Simulation summary

1. CmBr₂ (P6₃/mmc): r2SCAN+rVV10 enthalpy of formation -1.83 eV/atom